Simulation summary

We ran r2SCAN-D4//ωB97X-D3(BJ) on the gas-phase dissociative electron attachment e⁻ + Si(OMe)3(OAc) → Si(OMe)2(OAc)⁻ (rearranged) + OCH3 (remark: not checked against measurements) and found that its thermochemical threshold energy at 0 K is 3.26 eV.
When the gas-phase dissociative ionization e⁻ + SnCl3Br → SnCl2Br + Cl⁺ + 2 e⁻ is calculated with ωB97M-V//ωB97X-D3(BJ) (remark: not checked against measurements), the thermochemical threshold energy at 0 K is 16.52 eV.
When the gas-phase dissociative ionization e⁻ + CMe → C + CH3⁺ + 2 e⁻ is calculated with r2SCAN-D4//ωB97X-D3(BJ) (remark: not checked against measurements), the thermochemical threshold energy at 0 K is 13.79 eV.
We ran CCSD(T)//ωB97X-D3(BJ) on the gas-phase ion-pair dissociation e⁻ + CF3CF2CH3 → CH3CFCF3⁺ + F⁻ + e⁻ (parent molecule: 1,1,1,2,2-pentafluoropropane) (remark: not checked against measurements) and found that its thermochemical threshold energy at 0 K is 10.33 eV.
We ran B2GP-PLYP-D3(BJ)//ωB97X-D3(BJ) on the reaction SiH3(NH2)(g) + e⁻ → SiH3⁺(g) + NH2(g) + 2e⁻ (remark: not checked against measurements) and found that its thermochemical threshold energy at 0 K is 12.32 eV.
We ran ωB97M-V//ωB97X-D3(BJ) on the gas-phase ion-pair formation e⁻ + Zn(SiMe3)2 → Zn(SiMe3)⁺ + SiMe3⁻ + e⁻ (remark: not checked against measurements) and found that its thermochemical threshold energy at 0 K is 7.72 eV.
We ran PBE0-D3(BJ)//ωB97X-D3(BJ) on the loss of I⁻ from InF2I on gas-phase electron attachment to leave neutral InF2 (remark: not checked against measurements) and found that its thermochemical threshold energy at 0 K is -0.40 eV.
We ran B2GP-PLYP-D3(BJ)//ωB97X-D3(BJ) on the gas-phase ion-pair formation e⁻ + Se(SiMe3)F → Se(SiMe3)⁺ + F⁻ + e⁻ (remark: not checked against measurements) and found that its thermochemical threshold energy at 0 K is 8.29 eV.
We ran PBE0-D3(BJ)//ωB97X-D3(BJ) on the gas-phase dissociative electron attachment e⁻ + SiF3(NEtMe) → SiF2(NEtMe) + F⁻ (remark: not checked against measurements) and found that its thermochemical threshold energy at 0 K is 3.49 eV.
We ran PBE0-D3(BJ)//ωB97X-D3(BJ) on the gas-phase dissociative ionization e⁻ + InHMe2 → InHMe + CH3⁺ + 2 e⁻ (remark: not checked against measurements) and found that its thermochemical threshold energy at 0 K is 12.61 eV.
We ran PBE0-D3(BJ)//ωB97X-D3(BJ) on the gas-phase dissociative electron attachment e⁻ + AlCl2(OEt) → AlCl(OEt)⁻ + Cl (remark: not checked against measurements) and found that its thermochemical threshold energy at 0 K is 3.03 eV.
When the ion-pair process e⁻ + GeCl3(NiPr2)(g) → GeCl3⁻(g) + NiPr2⁺(g, rearranged) + e⁻ is calculated with B2GP-PLYP-D3(BJ)//ωB97X-D3(BJ) (remark: not checked against measurements), the thermochemical threshold energy at 0 K is 4.39 eV.
When the gas-phase dissociative electron attachment e⁻ + Si(nBu)F2 → SiF2⁻ + nBu is calculated with B2GP-PLYP-D3(BJ)//ωB97X-D3(BJ) (remark: not checked against measurements), the thermochemical threshold energy at 0 K is 1.40 eV.
We ran r2SCAN-D4//ωB97X-D3(BJ) on the gas-phase dissociative electron attachment e⁻ + SeCl(OMe) → Se(OMe)⁻ + Cl (remark: not checked against measurements) and found that its thermochemical threshold energy at 0 K is 0.93 eV.
We ran r2SCAN-D4//ωB97X-D3(BJ) on the loss of H⁻ from InH(NH3) on gas-phase electron attachment to leave neutral In(NH3) (remark: not checked against measurements) and found that its thermochemical threshold energy at 0 K is 1.83 eV.
We ran B2GP-PLYP-D3(BJ)//ωB97X-D3(BJ) on the gas-phase ion-pair formation e⁻ + acac → CH3C(O)CHCO⁻ + CH3⁺ + e⁻ (parent molecule: the neutral radical of the acetylacetonato ligand) (remark: not checked against measurements) and found that its thermochemical threshold energy at 0 K is 10.12 eV.